Computed values

non-crystalline In–Ga–Zn oxide with [In]:[Ga]:[Zn] = 1:2:1, O vacancy (charge +1) by HSE06 on r2SCAN geometries (remark: not checked against measurements; a learned potential made the glass; such forms are almost never the stable ones; some sites may ionize in a larger cell; some sites aren't minima in HSE06) => site-averaged root-mean-square width of the overall ESR hyperfine envelope from In, Ga and H nuclei (33 sites) 202.6 mT, smallest overall electron spin resonance rms line width due to In, Ga and H hyperfine structure among 33 sites 19.4 mT, σ of the entire EPR pattern (In, Ga and H hfs), max of 33 sites 773.8 mT, 1σ spread over 33 sites in the rms width of the full EPR spectrum due to In, Ga and H hyperfine splittings 197.6 mT
D019 MoRh3, orientation-averaged, single crystal, diffuse surface scattering (p = 0) by r2SCAN+SOC + a Boltzmann size-effect model (remark: not checked against measurements; its bulk resistivity comes from a calculation that missed its lab check) => thin-film resistivity at 295 K and 5 nm thickness 30.9 μΩ cm, thin-film resistivity at 295 K and 10 nm thickness 25.7 μΩ cm, thin-film resistivity at 295 K and 20 nm thickness 23.0 μΩ cm, thin-film resistivity at 295 K and 50 nm thickness 21.4 μΩ cm
(Y, F) co-substituted perovskite CaTiO3 (1 Y on Ti sites and 1 F on O sites per 8 formula units), lowest-energy configuration found, zero stress, space group P1, pseudocubic axes with a ≤ b ≤ c by PBEsol on r2SCAN+rVV10 geometries (remark: not checked against measurements) => a-axis Born effective charge averaged over the F atoms -1.41 e, mean Born effective charge Z*bb of F -1.26 e, average Born effective charge of F along the c axis -2.15 e
interstitial Ti inside the layer in free-standing monolayer 1T-HfS2 by HSE06 (remark: depends on the cell's size; the same atoms are lower as another defect; not checked against measurements) => E_f^0 referenced to hcp titanium 1.63 eV
gaseous FeCpH(CO)2, name: dicarbonyl(cyclopentadienyl)hydridoiron by binary-encounter-Bethe (BEB) theory on Hartree-Fock orbitals with an ωB97M-V threshold (remark: not checked against measurements; Hartree-Fock's electronic state may differ from DFT's) => maximum total electron ionization cross section σ_max 19.1 Å², energy of the electron-impact ionisation cross-section maximum 86 eV
bixbyite diindium trioxide, diffusion of indium-site hafnium via indium vacancies, path: the lowest for long-range travel, charge -2 by HSE06 (remark: not checked against measurements) => lowest eigenvalue of the saddle-point elastic dipole tensor relative to the orientation-averaged ground state (positive for lattice expansion) -10.9 eV, intermediate principal value of the saddle-point elastic dipole tensor relative to the orientation-averaged ground state (positive = expansive) 2.6 eV, max. principal value of the migration dipole tensor, transition state minus orientational average of the ground state (> 0 for expansion) 5.8 eV
dangling bond on a Ga atom back-bonded to two As and one O, near the interface between Al2O3 and GaAs(001) terminated by Ga, 0.5 Å into the GaAs from interface 2, the lower cation-terminated (001) face of GaAs against Al2O3, total charge 0, reaction: Ga• + H2 → Ga-H + H by HSE06 (remark: one path at one site in one model; the released atom ends up bonded, not free; not checked against measurements) => EIS − E(DB⁰) − E(H2, gas) 0.34 eV, apparent reaction barrier measured from the isolated neutral dangling bond and gaseous H2 0.97 eV, EFS − E(DB⁰) − E(H2, gas) 0.41 eV, reaction energy ΔEr with non-interacting reactants and non-interacting products 1.31 eV
aqueous equilibrium [Ce(NH3)(H2O)8]³⁺ ⇌ [Ce(NH3)(OH)(H2O)6]²⁺ + H2O + H⁺ by LC-ωPBE-D3(BJ)/SMD//B3LYP-D4 with no outer waters and a literature proton hydration energy (remark: the same calculation in ωB97M-V/SMD missed its lab check; the method's mean absolute error on like measurements is 4.1 log units) => acid dissociation exponent at 25 °C 8.5
gas-phase reaction SiI3CH2CHCH2 → SiI2CH2CHCH2 + I by CCSD(T)//PBE0-D3(BJ) (remark: not checked against measurements) => reaction enthalpy at 298 K 293.9 kJ mol⁻¹
inward diffusion of O at the Si-terminated IrSi(011) surface, axes b < a < c, 1.3 O atoms/nm², from its most stable site on the surface to that up to 2.15 Å deep by r2SCAN+rVV10 + harmonic transition-state theory on rescaled rev-vdW-DF2 geometries and vibrations (remark: not checked against measurements) => log10 k (k in s⁻¹) at 200 °C -17.9, log10 k (k in s⁻¹) at 300 °C -12.6, log10 k (k in s⁻¹) at 400 °C -8.8
rutile SnO2 (space group P42/mnm), vacancy on O's site, charge +2, no free-carrier scattering, 1e20 defects/cm³, averaged over directions by r2SCAN + T-matrix and Boltzmann transport (remark: this method missed its lab check on dopants that give free carriers; the defect's scattering is probably a little low; a lower structure may have been missed; this charge state may not be the stable one) => lattice thermal conductivity κL at 200 K 49.3 W/(m·K), lattice thermal conductivity κL at 400 K 25.9 W/(m·K), lattice thermal conductivity κL at 600 K 17.6 W/(m·K)
methyl-terminated amorphous SiO2 with residual OH (2.8 Si-CH3 and 1.4 OH per nm²), a model of SiOCH, reaction MeSH → SMe* + H* (by S-H scission, opening one of the surface's Si-O bonds; MeSH = methanethiol), 1.45 nm² surface unit cell by r2SCAN+rVV10 (remark: one patch of a glass that a learned potential made; the slab may have a lower form) => length of the H-O bond created by the reaction, measured in the product 0.97 Å, length of the S-Si bond created by the reaction, measured in the product 2.11 Å
Si0.5Ge0.5(100)-(2×1), with one H on each dimer atom, etch step (*Ge)(*GeH)(*Si)SiH + H2O(g) → (*Ge)(*Si)SiH(OH) + *GeH2 (H2O breaking the Si-Ge dimer bond), at a site where one Si atom starts bonded to H at 1.49, Si at 2.36, Ge at 2.40, Ge at 2.45 Å, 1.22 nm² cell by transition-state theory on r2SCAN+rVV10 (remark: this method missed its lab check on barriers; one random arrangement of the alloy) => common logarithm of the reaction frequency per free site in s⁻¹ at 25 °C, gas supplied at 1 Torr -14.0, common logarithm of the reaction frequency per free site in s⁻¹ at 250 °C, gas supplied at 1 Torr -6.8, common logarithm of the reaction frequency per free site in s⁻¹ at 600 °C, gas supplied at 1 Torr -2.9, base-10 logarithm of the forward rate constant in s⁻¹ at 25 °C, with the adsorbed state as the initial state -7.5, base-10 logarithm of the forward rate constant in s⁻¹ at 250 °C, with the adsorbed state as the initial state 0.5
Si(100)-(2×1):Cl with Cl–Si–Si–Cl dimers, surface Cl atom (bonded to Si of the adsorbate; 3.6 Å above the adsorbate-free surface's top heavy atom) beside reacted Si2H6 (split into ClH3Si (with Cl from the slab, with no bond to the surface) and SiH3 (on Si)), surface concentration Γ = 0.85 nm⁻² by r2SCAN ΔSCF on r2SCAN+rVV10 geometries (remark: its lab check passed, but had no case like this; other products may be lower) => Cl 2p3/2 core-level binding energy (CLBE, from the surface's pre-adsorption vacuum level, aligned to one measured peak) 205.18 eV
β-gallium sesquioxide, N_O, O site in a shell of 3 Ga, mean radius 1.91 Å, charge states +4 and +3 with net moments of 1 μB and 0 μB respectively by DD-r2SCAN (remark: it has rearranged away from the named sites; the same atoms are lower as another defect; one charge is never the lowest (negative U); the spin is unsure; the host also self-traps holes; such barriers missed their lab check, and real ones can be far lower) => hole capture barrier Eb (classical, CCD, initial charge state q = +3) 0.00 eV, Eb (Marcus), hole capture, q = +3 0.00 eV
gas-phase reaction cyclo[C(CH2CH3)CH2CH2CH2CH] → cyclo[C(CH2)CH2CH2CH2CH] + CH3 by r2SCAN+rVV10//PBE0-D3(BJ) => reaction enthalpy at 298 K 273.8 kJ mol⁻¹
clean Rh(111), surface Rh atom (bonded to 9 Rh, and to Cl of the adsorbate; level with the adsorbate-free surface's top heavy atom; one of 8 alike) beside reacted PCl3 (split into P (on Rh) and 3 × Cl (on Rh)), surface concentration Γ = 1.01 nm⁻² by RPBE ΔSCF on r2SCAN+rVV10 geometries (remark: its lab check passed, but had no case like this; other products may be lower) => BE(Rh 3d5/2) relative to the Fermi edge with single-line experimental calibration 306.88 eV, Rh 3d5/2 core-level shift with respect to the substrate line -0.34 eV
Zr-doped polar orthorhombic (Pca2_1) HfO2 with Zr on 25% of cation sites, the dopants filling adjacent cation planes normal to the polar phase's c axis in turn, Hf24Zr8O64 cell at its equilibrium lattice parameters by LDA => unit-cell parameter a 5.190 Å, b 4.987 Å, lattice constant c 5.006 Å
β-Si3N4(0001) surface with OH and NH densities of 6.0 and 6.0 nm⁻², respectively, reaction O-H* + Mo(NtBu)2(NMe2)2 → O-Mo(NtBu)(NHtBu)(NMe2)2* (Mo(NtBu)2(NMe2)2 = bis(tert-butylimido)bis(dimethylamido)molybdenum), 1.50 nm² surface unit cell by r2SCAN+rVV10 (remark: the slab has a lower form) => dTS(H–N) of the bond formed in the reaction 1.20 Å, dTS(Mo–O) of the bond formed in the reaction 2.98 Å, dTS(O–H) of the bond cleaved in the reaction 1.34 Å, lower bound on the imaginary frequency of the transition state 717 1/cm
the reaction CHNH* → CH* + NH* on W(110) by harmonic transition-state theory on RPBE//rev-vdW-DF2 => decadic logarithm of the forward rate coefficient in s⁻¹ at 200 °C 7.8, decadic logarithm of the forward rate coefficient in s⁻¹ at 300 °C 8.7, decadic logarithm of the forward rate coefficient in s⁻¹ at 400 °C 9.4, log10 of the reverse rate constant in s⁻¹ at 300 °C, per site at unit coverages -3.9
amorphous InGaZnO4, O atom (bonded to 3 In; to 3 In and 1 Ga without the defect; 3.51 Å from the defect) at interstitial H (charge -1; as a hydroxyl; nearest metals Zn at 2.4 Å, Ga at 2.4 Å, Zn at 2.5 Å, In at 2.7 Å and In at 2.8 Å) by r²SCAN (remark: not checked against measurements; a learned potential made the glass; metals trap two of the electrons, and in HSE06 such forms are almost never as stable as charge +1; without the cell's charged background, about 0.2 eV higher per unit of positive charge; with the core hole its sign may differ) => initial-state oxygen 1s core-electron binding energy minus its mean value in the film without defects -0.29 eV, initial-state O 1s core-level shift (CLS) from the same atom's binding energy in the pristine structure -0.29 eV
wurtzite Al0.67Sc0.33N with P on 8.33% of the anion sites, stress-free, one quasi-random Al32Sc16P4N44 cell by r2SCAN+rVV10 => density 3.312 g cm⁻³, effective polar phonon frequency perpendicular to c 571 1/cm, effective frequency of polar phonons polarised along c 471 1/cm
P-4m2 Si3Ge doped with 1.5×10²¹ cm⁻³ Bi (12.5% of the Ge sites), ordered alloy, neutral dopants in a periodic supercell, undoped r2SCAN lattice parameters, without SOC by TASK on r2SCAN geometries (remark: not checked against measurements) => impurity scattering potential for electrons (rms matrix element times cell volume) at q = 1.14 Å⁻¹ and 0.20 eV from the conduction band edge 140 eV Å³
adjacent S vacancies on opposite sides of the layer in free-standing monolayer 1T-SnS2 by HSE06 (remark: such values missed their lab check) => (0/-) CTL above the VBM 2.73 eV, (0/-) CTL below the CBM -0.21 eV, (0/-1) charge transition level relative to the vacuum level -4.71 eV, (-/2-) CTL above the VBM 2.97 eV, (-/2-) CTL below the CBM -0.45 eV, (-1/-2) charge transition level relative to the vacuum level -4.47 eV
CH2NH2* → CH2NH* + H* on Co(0001) by harmonic transition-state theory on rev-vdW-DF2 (remark: this method missed its lab check on barriers) => decadic logarithm of the forward rate coefficient in s⁻¹ at 200 °C 4.2, decadic logarithm of the forward rate coefficient in s⁻¹ at 300 °C 5.8, decadic logarithm of the forward rate coefficient in s⁻¹ at 400 °C 6.9, log10 of the reverse rate constant in s⁻¹ at 300 °C, per site at unit coverages 3.1
gas-phase dissociative ionization e⁻ + SiMe(OMe) → SiMe + OCH3⁺ (rearranged) + 2 e⁻ by PBE0-D3(BJ)//ωB97X-D3(BJ) (remark: not checked against measurements) => thermochemical onset at 0 K 11.84 eV
dissociation of adsorbed MoO into adsorbed Mo and O on Si-terminated hexagonal MoSi2(10-11) by RPBE//rev-vdW-DF2 (remark: this method puts whole depositions too far uphill) => reaction energy relative to isolated adsorbed species, without coadsorbate interactions 0.25 eV
reaction Ru(EtCp)(dmpd)* + H* → Ru(dmpd)* + EtCpH* on Ru(0001) precovered with 5.0 H per nm², 1.59 nm² cell, EtCpH: 1-ethylcyclopentadiene, dmpd: 2,4-dimethylpentadienyl by harmonic transition-state theory on r2SCAN+rVV10//rev-vdW-DF2 (remark: the same calculation in rev-vdW-DF2 missed its lab check on clean surfaces' barriers; the search may have missed a lower arrangement of the layer; the path may rise further; only an estimate, as no saddle converged; may be too fast, as any rise to the separated fragments isn't counted) => base-10 logarithm of the per-site forward rate constant in s⁻¹ at 200 °C and unit coverages 0.0, base-10 logarithm of the per-site forward rate constant in s⁻¹ at 300 °C and unit coverages 2.2, base-10 logarithm of the per-site forward rate constant in s⁻¹ at 400 °C and unit coverages 3.8
the reaction MoOCl4* → MoOCl3* + Cl* on Mo(110) precovered with 23.2 B per nm², 1.12 nm² cell by rev-vdW-DF2 (remark: this method missed its lab check on clean surfaces' barriers; it binds differently on the clean surface; the clean surface's value is doubtful) => change in transition-state energy from the clean surface, with both energies relative to the gas 4.27 eV
loss of Br⁻ from gaseous PHBr2⁻ to give PHBr by ωB97M-V//ωB97X-D3(BJ) (remark: not checked against measurements) => dissociation energy at 0 K 0.97 eV
amorphous Ga-Zn-O with Ga:Zn = 1:1, Zn atom (neighbours O at 1.91, 1.94, 1.98 and 2.00 Å; nearest metal Zn at 2.92 Å; 4.99 Å from the defect) at an O vacancy (charge +1; the missing O was bonded to 2 Ga and 1 Zn; nearest metals Ga at 1.8 Å, Zn at 2.2 Å, Ga at 2.9 Å, Zn at 2.9 Å and Ga at 3.2 Å) by HSE06 on r2SCAN geometries (remark: not checked against measurements; a learned potential made the glass; the isotropic part lacks core polarization; this form is never the stable one in HSE06) => ⁶⁷Zn isotropic hf coupling 12.6 MHz, principal ⁶⁷Zn hyperfine coupling constant of smallest magnitude 11.5 MHz, principal ⁶⁷Zn HFCC (middle in magnitude) 11.8 MHz, largest-magnitude principal component of the zinc-67 hyperfine interaction 14.4 MHz
the reaction Ti(CH3CH(CH3)O)(CH3C(CH3)O)* → Ti(CH3CH(CH3)O)* + CH3C(CH3)O* on Al-terminated Al3Ti(110) by rev-vdW-DF2 (remark: this method puts whole depositions too far uphill; the program warned about an electronic state) => reaction energy relative to isolated adsorbed species, without coadsorbate interactions 1.06 eV